Computed values

With r2SCAN, we obtain for a germanium vacancy close to the interface between SiO2 and Si0.5Ge0.5(001) strained to the Si lattice constant (9.1 Å from interface 2 on the Si0.5Ge0.5 side, at a site with 2 Ge and 2 Si nearest neighbours) (remark: one site in one model; one charge is only metastable; the same calculation in HSE06 missed its lab check) a defect transition level (+1/0) above E_V of Si0.5Ge0.5 of -0.44 eV and a defect transition level (-3/-4) above E_V of Si0.5Ge0.5 of 1.05 eV.